{"compound": "polar orthorhombic (Pca21) ZrO2 with Ba on 3.12% of the cation sites and Nb on 6.25% of the cation sites", "system": "stress-free, one quasi-random Zr29Nb2BaO64 cell, uniform polarization reversal with the polar and spacer layers swapping roles", "method": "HSE06 on r²SCAN+rVV10 geometries", "calculated band gap Eg (at the transition state) [eV]": 4.7}
{"compound": "Sr+Hf co-substituted AlN in the zinc blende structure (cation site fractions: Sr 12.5%, Hf 12.5%)", "system": "zero pressure, one Al36Sr6Hf6N48 SQS", "method": "HSE06 on r²SCAN+rVV10 geometries", "remark": "this method missed its lab check", "calculated band gap Eg (counting any defect levels) [eV]": 2.7}
{"compound": "cation-deficient wurtzite Al0.75Sc0.25N with 2.08% of cation sites vacant to compensate Si on 6.25% of cation sites", "system": "film orientation (0001), biaxial strain 0%, one Al32Sc12Si3N48 SQS, switching path: uniform, via layered hexagonal", "method": "HSE06 on r²SCAN+rVV10 geometries", "calculated band gap Eg (at the transition state) [eV]": 3.0}
{"compound": "(Gd, F)-codoped ZrO2 in the antipolar Pbca structure (12.5% cation and 6.25% anion substitution, respectively)", "system": "zero pressure, one Zr28Gd4O60F4 SQS", "method": "r²SCAN+rVV10", "remark": "not checked against measurements; 4f levels left out", "calculated band gap Eg (counting any defect levels) [eV]": 4.3}
{"compound": "a CuInP2S6-type monolayer of AgBiP2Se6", "system": "relaxed from a polar start, dipole pointing up", "method": "r²SCAN+rVV10", "remark": "not checked against measurements", "calculated band gap Eg [eV]": 1.8}
{"compound": "single-layer GaInSSe2 with the α-In2Se3 structure, layer sequence Se–Ga–S–In–Se from the bottom", "system": "relaxed from polar initial positions, fourfold metal on the lower side, sixfold on the upper", "method": "DFT (LDA)", "remark": "not checked against measurements", "calculated band gap Eg [eV]": 0.4}
{"compound": "non-polar orthorhombic (Pbcn) Hf0.5Zr0.5O2 with Se on 6.25% of the anion sites", "system": "zero pressure, one Hf16Zr16O60Se4 SQS", "method": "HSE06 on r²SCAN+rVV10 geometries", "remark": "not checked against measurements", "calculated band gap Eg (counting any defect levels) [eV]": 3.6}
{"compound": "wurtzite Al0.75Sc0.25N with Hf on 6.25% of the cation sites and compensating vacancies on 2.08% of the cation sites", "system": "(0001) film at +2% biaxial strain, one quasi-random Al32Sc12Hf3N48 cell, uniform polarization reversal through the layered hexagonal structure", "method": "HSE06 on r²SCAN+rVV10 geometries", "calculated band gap Eg (at the transition state) [eV]": 2.8}
{"compound": "monoclinic (P21/c) HfO2 with Sr on 6.25% of the cation sites and Ta on 12.5% of the cation sites", "system": "stress-free, one quasi-random Hf26Ta4Sr2O64 cell", "method": "DFT (PBEsol)", "remark": "not checked against measurements", "calculated band gap Eg (counting any defect levels) [eV]": 3.5}
{"compound": "Gd:Hf0.25Zr0.75O2 in the antipolar Pbca phase, 12.5 cation% Gd, with compensating V_O on 3.12% of O sites", "system": "zero pressure, one Zr21Hf7Gd4O62 SQS", "method": "DFT (r2SCAN)", "remark": "not checked against measurements; 4f levels left out", "calculated band gap Eg (counting any defect levels) [eV]": 4.2}
{"compound": "tetragonal (P42/nmc) ZrO2:Pr with Pr at a cation-site fraction of 6.25% and compensating V_O at an O-site fraction of 1.56%", "system": "zero pressure, one Zr30Pr2O63 SQS", "method": "HSE06 on r²SCAN+rVV10 geometries", "remark": "not checked against measurements; 4f levels left out", "calculated band gap Eg (counting any defect levels) [eV]": 5.5}
{"compound": "PtS2(1L)/Ga2Te3(1L) stack (polar Ga2Te3, α-In2Se3 prototype)", "system": "(2×2)/(√3×√3)R30° supercell, polar layer strained to match, polarization pointing away from PtS2 on its octahedral side", "method": "rev-vdW-DF2 with spin-orbit coupling", "remark": "not checked against measurements; rough, as the gap is nearly or fully closed", "calculated band gap Eg [eV]": 0.0}
{"compound": "Hf0.5Zr0.5O2:Al,Ti (P21/c monoclinic), Al on 6.25% and Ti on 3.12% of cation sites, compensating vacancies on 1.56% of O sites", "system": "zero pressure, one Zr15Hf14Al2TiO63 SQS", "method": "hybrid DFT (HSE06)", "remark": "not checked against measurements", "calculated band gap Eg (counting any defect levels) [eV]": 5.1}
{"compound": "anion-doped polar o-Hf0.5Zr0.5O2 with 3.12% of the anion sites occupied by N and 1.56% of the O sites vacant as charge compensation", "system": "(001) film, in-plane biaxial strain -2%, a single quasi-random Hf16Zr16O61N2 configuration", "method": "DFT (r2SCAN)", "remark": "not checked against measurements", "calculated band gap Eg (counting any defect levels) [eV]": 3.8}
{"compound": "wurtzite AlN with Mg on 8.33% of the cation sites and Sn on 8.33% of the cation sites", "system": "stress-free, one quasi-random Al40Mg4Sn4N48 cell", "method": "HSE06 on r²SCAN+rVV10 geometries", "remark": "this method missed its lab check", "calculated band gap Eg (counting any defect levels) [eV]": 3.7}
{"compound": "polar o-HfO2 with 6.25% of the cations replaced by La and 1.56% of the O sites left vacant as compensation", "system": "polar-phase (111) in-plane lattice, ε∥ = 0%, this phase in its lowest-energy epitaxial orientation, single quasirandom Hf30La2O63 supercell", "method": "HSE06 on r²SCAN+rVV10 geometries", "remark": "not checked against measurements", "calculated band gap Eg (counting any defect levels) [eV]": 5.0}
{"compound": "bilayer of GaSe-type GaInS2 (S-Ga-In-S from the bottom) on GaSe-type GaInS2 (S-In-Ga-S from the bottom) in AbbA BaaB stacking", "system": "site letters run upward through the stack, cations lowercase and anions uppercase", "method": "DFT (LDA)", "remark": "not checked against measurements", "calculated band gap Eg [eV]": 1.6}
{"compound": "a bilayer of H-WSeTe (Se-W-Te from the bottom) on H-WSeTe (Te-W-Se from the bottom) in AbA BaB stacking", "system": "sites lettered from the bottom, anions in capitals", "method": "rev-vdW-DF2", "remark": "not checked against measurements", "calculated band gap Eg [eV]": 0.8}
{"compound": "an antiparallel bilayer of CdI2 in AbC AcB stacking", "system": "sites lettered from the bottom, anions in capitals", "method": "DFT (LDA)", "remark": "not checked against measurements", "calculated band gap Eg [eV]": 2.2}
{"compound": "h-BN-like Al0.75Sc0.25N with 6.25% Zr and 2.08% compensating vacancies on the cation sublattice, constrained to be planar", "system": "epitaxially strained to the (0001) plane of the wurtzite phase at +1% biaxial strain, single Al32Sc12Zr3N48 SQS", "method": "DFT (r2SCAN)", "remark": "the same calculation in HSE06 missed its lab check", "calculated band gap Eg (counting any defect levels) [eV]": 1.9}
{"compound": "zinc-blende Al0.67Sc0.33N co-doped with 8.33% Hf on the cation sublattice and 8.33% C on the anion sublattice", "system": "zero pressure, one Al28Sc16Hf4C4N44 SQS", "method": "DFT (LDA)", "remark": "the same calculation in HSE06 missed its lab check", "calculated band gap Eg (counting any defect levels) [eV]": 1.6}
{"compound": "polar o-Hf0.25Zr0.75O2 with 6.25% of the cations replaced by Sr and 3.12% of the O sites left vacant as compensation", "system": "zero pressure, one Zr23Hf7Sr2O62 SQS", "method": "hybrid DFT (HSE06)", "remark": "not checked against measurements", "calculated band gap Eg (counting any defect levels) [eV]": 5.1}
{"compound": "Ba-doped Sr4Ti3O10 (Ruddlesden-Popper phase, 2 Sr replaced per 2 formula units)", "system": "lowest-energy arrangement identified, zero stress, space group Cm (No. 8)", "method": "HSE06 on r²SCAN+rVV10 geometries", "remark": "not checked against measurements", "calculated band gap Eg [eV]": 3.3}
{"compound": "tetragonal (P42/nmc) Hf0.5Zr0.5O2 with Eu on 18.8% of the cation sites and compensating vacancies on 4.69% of the O sites", "system": "stress-free, one quasi-random Hf13Zr13Eu6O61 cell", "method": "HSE06 on r²SCAN+rVV10 geometries", "remark": "not checked against measurements; the tetragonal cell is distorted, and is tetragonal only on average; nearer to cubic than to tetragonal; 4f levels left out", "calculated band gap Eg (counting any defect levels) [eV]": 5.6}